Calculated properties

When Mn2OsGa (space group No. 216) is calculated with OFR2, the density ρ is 12.01 g/cm³ and the density of states at the Fermi level is 0.90 per eV per atom.

We ran r2SCAN on LaErSc2O6 (1 0 0) (space group No. 26) and found that its E_surf is 1.37 J/m2.

When copper titanate (CuTiO3) (space group No. 2) is calculated with r²SCAN+U, the frequency of the highest optical mode at q = 0 neglecting LO–TO splitting is 735 cm^-1.

We ran r2SCAN on Y2Zr3Rh2 (space group No. 15) and found that its formation enthalpy is -0.47 eV per atom.